First-principles data

Q: What does a mean-field microkinetic model on optB88-vdW//rev-vdW-DF2 (worse than guessing on published processes) give for thermal ALD of Al3Sc on Al/Sc-terminated Al3Sc(111) from ScCp2Cl, then Al(CH3)3, then H2 (doses: 10 Pa for 2 s then 100 Pa for 10 s then 100 Pa for 10 s, with 5 s purges) (remark: this model missed its lab check; the model has no sink for the precursor's carbon, so any that stays limits growth; saturation is unsure, as dense layers rebuild the surface; the cycles deposit an excess of the co-reactant's metal, with solid C favoured; the co-reactant alone keeps depositing its own metal)?
A: The net Al GPC at 400 °C is 3.1 atoms/nm² and the net Sc GPC at 400 °C is 0.084 atoms/nm².

Q: What does a mean-field microkinetic model on rev-vdW-DF2 (worse than guessing on published processes) give for thermal ALD, film: Al3Ti, starting surface: Al3Ti(110), Al-terminated, pulse sequence: TiBr4, AlCl3, H2 (doses: 10 Pa for 2 s then 100 Pa for 10 s then 100 Pa for 10 s, with 5 s purges) (remark: this model missed its lab check; saturation is unsure, as dense layers rebuild the surface; etching; that may be false, as this functional puts deposition too far uphill; the amount may depend on the film's assumed reach)?
A: The net Al GPC at 400 °C is -11 atoms/nm² and the net Ti GPC at 400 °C is -3.8 atoms/nm².

Task: estimate the a mean-field microkinetic model on rev-vdW-DF2 (worse than guessing on published processes) result for thermal ALD of RhAl on Al/Rh-terminated RhAl(110) from [RhCl(PF3)2]2, then Al(CH3)3 (doses: 10 Pa for 2 s then 100 Pa for 10 s, with 5 s purges) (remark: this model missed its lab check; growth from the precursor alone may be false; saturation is unsure, as dense layers rebuild the surface; no growth of RhAl, with solid C favoured; that may be false, as this functional puts deposition too far uphill).
Answer: net Al GPC at 100 °C 0.00 atoms/nm² and net Rh GPC at 100 °C 0.00 atoms/nm²

Task: estimate the a mean-field microkinetic model on optB88-vdW//rev-vdW-DF2 (worse than guessing on published processes) result for thermal ALD of RuAl on Al-terminated RuAl(100) from RuCp2, then AlH3(N(CH3)3) (doses: 10 Pa for 2 s then 100 Pa for 10 s, with 5 s purges) (remark: this model missed its lab check; the model has no sink for the precursor's carbon, so any that stays limits growth; the cycles deposit an excess of the co-reactant's metal; the co-reactant alone keeps depositing its own metal).
Answer: net Al GPC at 200 °C 6.5 atoms/nm² and net Ru GPC at 200 °C 0.047 atoms/nm²

Q: What does a mean-field microkinetic model on optB88-vdW//rev-vdW-DF2 (worse than guessing on published processes) give for thermal ALD of CoAl on Al/Co-terminated CoAl(110) from Co(acac)3, then Al(C2H5)3 (doses: 10 Pa for 2 s then 100 Pa for 10 s, with 5 s purges, acac: acetylacetonate) (remark: this model missed its lab check; the model has no sink for the precursor's carbon, so any that stays limits growth; no growth of CoAl, with solid Al2O3 favoured; that may be false, as this functional puts deposition too far uphill; not yet steady)?
A: The net Al GPC at 200 °C is 0.061 atoms/nm², the net Co GPC at 200 °C is 0.00 atoms/nm², the net Al GPC at 400 °C is 0.033 atoms/nm² and the net Co GPC at 400 °C is 0.00 atoms/nm².

Task: estimate the a mean-field microkinetic model on r2SCAN+rVV10//rev-vdW-DF2 (worse than guessing on published processes) result for thermal ALD of CuAl2 on Al-terminated θ-CuAl2(001) from [Cu(Me-amd)]2, then Al(CH3CH(CH2)CH3)3 (doses: 10 Pa for 2 s then 100 Pa for 10 s, with 5 s purges, Me-amd: N,N'-dimethylacetamidinate) (remark: this model missed its lab check; growth from the precursor alone may be false; the precursor already loosens a ligand as it lands; the model has no sink for the precursor's carbon, so any that stays limits growth; saturation is unsure, as dense layers rebuild the surface; growth, off the film's composition, with solid AlN favoured; the co-reactant alone keeps depositing its own metal; not yet steady).
Answer: net Al GPC at 300 °C 0.084 atoms/nm² and net Cu GPC at 300 °C 0.19 atoms/nm²

Task: estimate the a mean-field microkinetic model on rev-vdW-DF2 (worse than guessing on published processes) result for thermal ALD of IrAl on Al/Ir-terminated IrAl(110) from Ir(acac)(CO)2, then Al(N(CH3)2)3, then H2 (doses: 10 Pa for 2 s then 100 Pa for 10 s then 100 Pa for 10 s, with 5 s purges, acac: acetylacetonate) (remark: this model missed its lab check; growth from the precursor alone may be false; the model has no sink for the precursor's carbon, so any that stays limits growth; no growth of IrAl, with solid Al2O3 favoured; that may be false, as this functional puts deposition too far uphill; not yet steady).
Answer: net Al GPC at 100 °C 0.039 atoms/nm² and net Ir GPC at 100 °C 0.039 atoms/nm²

Q: What does a mean-field microkinetic model on r2SCAN+rVV10//rev-vdW-DF2 (worse than guessing on published processes) give for thermal ALD of NiAl on Al/Ni-terminated NiAl(110) from Ni(EtCp)2, then Al(CH3)2Cl, then H2 (doses: 10 Pa for 2 s then 100 Pa for 10 s then 100 Pa for 10 s, with 5 s purges) (remark: this model missed its lab check; growth from the precursor alone may be false; the model has no sink for the precursor's carbon, so any that stays limits growth; no growth of NiAl, with solid C favoured; that may be false, as this functional puts deposition too far uphill)?
A: The net Al GPC at 100 °C is 0.00 atoms/nm² and the net Ni GPC at 100 °C is 0.00 atoms/nm².